1. cyclic C(C(CH)(CH₂))CCHC(CH₂)CHCH adsorbed on Ru(10-15): rev-vdW-DF2 d_min(C–Ru), adsorbate C to surface Ru 2.04 angstrom, d_max(C-C) within the adsorbate 1.49 angstrom